| Formula | Space group | Functional | Remark | Result |
|---|---|---|---|---|
| yavapaiite-type SrGeP2O8 | C2/m | PBEsol | without LO-TO splitting | highest phonon wavenumber at q = 0 (without LO–TO splitting) 1167 cm⁻¹ |
| ordered Lu2P0.5As0.5Bi | P2/m | PET-OMat-S (machine-learned potential) | without LO-TO splitting | highest phonon wavenumber at q = 0 (without LO–TO splitting) 250 cm⁻¹ |
| BaRa3O4 | Cmmm | HISS+SOC | - | calculated band gap Eg 3.3 eV |
| ordered In0.25Ga0.75P | R3m | CAM-B3LYP | - | calculated band gap Eg 4.4 eV |